DFT results

PET-OMAD-S (machine-learned potential) gives NbGe2 (I4/mmm) (at 3 GPa) a volume of 15.6 Å³/atom.

Experimentally, Cr2CuO4 (Fd-3m) has a = 8.35 Å (spinel). Experimentally, Cr2CuO4 (phase not stated) has a density of 5.4 g/cm³ (tetragonal). GGA-PBEsol gives Cr₂CuO₄ (Fd3̄m) a lattice constant a of 8.250 Å, a density of 5.477 g/cm³ and a mean distance to the nearest neighbour of 1.961 Å.

r²SCAN gives Ti₃SrBa₂O₉ (Pm) (biaxially strained by +2.4% in the (001) plane) a lattice constant a of 4.091 Å, a lattice constant b of 4.051 Å, a density of 5.554 g/cm³, a mean distance to the nearest neighbour of 2.084 Å and a shortest distance from Ba to its first shell of neighbours of 2.796 Å.

GGA-PBEsol gives Zr₂ScLi (Pmm2) (external pressure of 6 GPa) a density of states within about 0.2 eV of the Fermi level of 1.115 states/eV per atom.